Computed values

[SevenNet-0 (machine-learned potential)] Sn₃GeSi₂N₈ in Pm, no. 6, biaxial ε∥ = +1.5%, (001) plane: energy relative to the unstrained structure = 3.320 meV atom⁻¹, average in-plane stress (tensile positive) = 2.555 GPa
[SevenNet-l3i5 (machine-learned potential)] Ti₃ZnLa₂O₁₀ in I-4m2, no. 119, biaxial ε∥ = +1%, (001) plane: energy relative to the unstrained structure = 1.677 meV atom⁻¹, average in-plane stress (tensile positive) = 2.113 GPa
[DFT-PBEsol] SnMg₂GeO₆ in Cm, no. 8, biaxial ε∥ = -0.8%, (100) plane: energy relative to the unstrained structure = 1.075 meV atom⁻¹, average in-plane stress (tensile positive) = -1.581 GPa
[MACE-MPA-0 (machine-learned potential)] Cu₉Ni in P-6m2, no. 187, +2% axial strain along [11-20] at fixed cross-section: energy relative to the unstrained structure = 2.901 meV atom⁻¹, longitudinal stress in uniaxial tension (+) or compression (−) = 3.773 GPa
[PET-OMat-S (machine-learned potential)] AlInZnO₄ in Imma, no. 74, [010] axis strained uniaxially by -3%: energy relative to the unstrained structure = 6.354 meV atom⁻¹, longitudinal stress in uniaxial tension (+) or compression (−) = -5.951 GPa
[MACE-MPA-0 (machine-learned potential)] Sr2HfTiO6 in I4/m, +2% biaxial strain in the (110) plane: energy relative to the unstrained structure = 10.77 meV atom⁻¹, average in-plane stress (tensile positive) = 6.360 GPa
[CHGNet 0.3.0 (machine-learned potential)] PtCoFe in Imm2, no. 44, [010] axis strained uniaxially by +1% (remark: doubtful: it relaxed to a cell whose proportions differ from the given one's by over 8%): energy relative to the unstrained structure = 0.120 meV atom⁻¹, longitudinal stress in uniaxial tension (+) or compression (−) = 0.217 GPa
[MACE-MPA-0 (machine-learned potential)] BiTiSc₂O₆ in R3, no. 146, biaxial ε∥ = +2.4%, (11-20) plane: energy relative to the unstrained structure = 8.153 meV atom⁻¹, average in-plane stress (tensile positive) = 4.223 GPa
[PET-OMat-S (machine-learned potential)] Ca2Hg3Ge in R-3m, +2% uniaxial strain along [11-20]: energy relative to the unstrained structure = 1.002 meV atom⁻¹, longitudinal stress in uniaxial tension (+) or compression (−) = 0.621 GPa
[GFN1-xTB (tight binding)] GaInP₂ in Pmn2₁, no. 31, +2% axial strain along [100] at fixed cross-section: energy relative to the unstrained structure = 3.479 meV atom⁻¹, longitudinal stress in uniaxial tension (+) or compression (−) = 2.272 GPa
[SevenNet-l3i5 (machine-learned potential)] Ni₂PdCo₂ in R-3m, no. 166, (0001) plane strained biaxially by +2%, remaining dimensions unchanged: energy relative to the unstrained structure = 12.51 meV atom⁻¹, average in-plane stress (tensile positive) = 7.993 GPa
[rigid-ion Morse (force field)] SnTiBa₂O₆ in P4/mmm, no. 123, biaxial ε∥ = +2%, (001) plane: energy relative to the unstrained structure = 8.005 meV atom⁻¹, average in-plane stress (tensile positive) = 4.618 GPa